MgZnGe2As4 (space group I-4) | LDA (remark: doubtful: it includes the strain energy of another functional's geometry) | ΔH_mix relative to MgGeAs2 (I-42d) and ZnGeAs2 (I-42d) 12.81 meV atom⁻¹